Computed values

[r2SCAN] gadolinium osmium oxide Gd2OsO7 (P21): ΔH_f = -2.33 eV per atom
[PBEsol+DMFT at 600 K with J = 0.38 eV and a fixed double counting] orthorhombic manganese phosphide (Pnma), j: 0.38, double counting: fixed, kelvin: 600: smaller of the magnetic-ion shares of the valence and conduction band edge states in DMFT, taken as 0 when no gap exists or a wide band sets it = 0.0 %